{"compound": "gas-phase ligand-exchange TS for SiF(CH3)3 + Al(CH3)3 → Si(CH3)4 + Al(CH3)2F", "system": "singlet path", "method": "ωB97X-D3(BJ)", "breaking Si–F bond length [Å]": 1.87, "Mayer bond order of the breaking Si–F bond": 0.52, "breaking Al–C bond length [Å]": 2.05, "Mayer bond order of the breaking Al–C bond": 0.71, "r(Si–C) for the bond being formed [Å]": 2.46, "Si–C Mayer bond order (forming bond)": 0.41}
{"compound": "gas-phase ligand-exchange TS for WH3F3 + SiH4 → WH4F2 + SiH3F", "system": "singlet path", "method": "ωB97X-D3(BJ)", "r(Si–F) for the bond being formed [Å]": 1.84, "Si–F Mayer bond order (forming bond)": 0.57}
{"compound": "the transition state of the gas-phase ligand exchange InF3 + SiH2Cl2 → InHF2 + SiHCl2F", "system": "singlet path", "method": "ωB97X-D3(BJ)", "r(Si–F) for the bond being formed [Å]": 2.02, "Si–F Mayer bond order (forming bond)": 0.43}
{"compound": "gas-phase ligand-exchange TS for SiHF3 + SiH4 → SiH2F2 + SiH3F", "system": "singlet path", "method": "ωB97X-D3(BJ)", "r(Si–F) for the bond being formed [Å]": 1.89, "Si–F Mayer bond order (forming bond)": 0.51}
{"compound": "second transition state in the aqueous cleavage of the Si-F bond of Si(SiH3)3-F (a cluster model of silicon after a halogen's etch) by acid hydrolysis with H3O⁺", "system": "4 further explicit waters, etchant at 1 mol/L, associative path; at this point: Si-F breaks and H transfer", "method": "B3LYP-D4/C-PCM", "length of the Si–F bond to the leaving group [Å]": 2.333, "imaginary frequency magnitude [1/cm]": 137}